Calculated properties

| compound | symmetry | functional | wavelength (dip in reflectance) [nm] | reflectance (dip in reflectance) [%] |
|---|---|---|---|---|
| RhInSn$_2$ | Cmcm | r²SCAN | 460 | 55 |
| Y$_8$RhGa$_2$ | C2/m | r²SCAN | 410 | 45 |